First-principles data

When a LaSn₃(100)/RuGe(100) junction is calculated with r²SCAN+rVV10, the shortest nearest-neighbor distance across the interface is 2.59 Å and the dipole-induced potential shift at the interface is -1.44 eV.
When a cubic BN(100)/Si₃Ge(110) [diamond structure (100)] junction is calculated with r²SCAN+rVV10, the shortest nearest-neighbor distance across the interface is 1.68 Å and the dipole-induced potential shift at the interface is 3.11 eV.
We ran r²SCAN+rVV10 on a VNi₃(112)/rhombohedral Ga₂O₃(0001) junction and found that its shortest nearest-neighbor distance across the interface is 1.95 Å and its dipole-induced potential shift at the interface is 0.66 eV.
When Fm-3m Pd(100) on P63/m AcCl3(10-11) is calculated with r²SCAN+rVV10, the shortest nearest-neighbor distance across the interface is 2.45 Å and the dipole-induced potential shift at the interface is 0.01 eV.
When a Ru(101̄0)/CdZnTe₂(100) [zincblende (110)] junction is calculated with r²SCAN+rVV10, the shortest nearest-neighbor distance across the interface is 2.54 Å and the dipole-induced potential shift at the interface is 0.01 eV.
We ran r²SCAN+rVV10 on a Ti₂N(110)/TiS₂(0001) junction and found that its shortest nearest-neighbor distance across the interface is 2.32 Å and its dipole-induced potential shift at the interface is -2.37 eV.
We ran r²SCAN+rVV10 on a Rh(111)/SrMg₂N₂(0001) junction and found that its shortest nearest-neighbor distance across the interface is 2.10 Å and its dipole-induced potential shift at the interface is 2.12 eV.
We ran r²SCAN+rVV10 on a Pd₇Se₄(110)/KNdTe₂(101̄4) junction and found that its shortest nearest-neighbor distance across the interface is 2.70 Å and its dipole-induced potential shift at the interface is 1.24 eV.
When I4/mmm MoSi2(001) on P63/mmc Mg3BN3(10-10) is calculated with r²SCAN+rVV10, the shortest nearest-neighbor distance across the interface is 1.75 Å and the dipole-induced potential shift at the interface is 1.64 eV.
We ran r²SCAN+rVV10 on a TiAlN₂(001) [rock salt (100)]/orthorhombic BaTiO₃(100) junction and found that its shortest nearest-neighbor distance across the interface is 1.97 Å and its dipole-induced potential shift at the interface is -2.79 eV.
When P-6m2 WC(10-10) on Pnma YF3(010) is calculated with r²SCAN+rVV10, the shortest nearest-neighbor distance across the interface is 2.70 Å and the dipole-induced potential shift at the interface is 0.09 eV.
We ran r²SCAN+rVV10 on I4/mmm MoSi2(101) on P4mm PbTiO3(100) and found that its shortest nearest-neighbor distance across the interface is 1.71 Å and its dipole-induced potential shift at the interface is 1.38 eV.
We ran r²SCAN+rVV10 on Fddd TiGe2(010) on R-3 BaSnF6(11-20) and found that its shortest nearest-neighbor distance across the interface is 2.25 Å and its dipole-induced potential shift at the interface is 0.92 eV.
When a Ti₂O(0001)/RbPrSe₂(0001) junction is calculated with r²SCAN+rVV10, the shortest nearest-neighbor distance across the interface is 2.87 Å and the dipole-induced potential shift at the interface is 3.20 eV.
When an Ac(110)/AlF₃(101̄4) junction is calculated with r²SCAN+rVV10, the shortest nearest-neighbor distance across the interface is 2.46 Å and the dipole-induced potential shift at the interface is -2.93 eV.
When R-3m PdCoO2(0001) on Fm-3m ZrO2(111) is calculated with r²SCAN+rVV10, the shortest nearest-neighbor distance across the interface is 2.02 Å and the dipole-induced potential shift at the interface is 0.01 eV.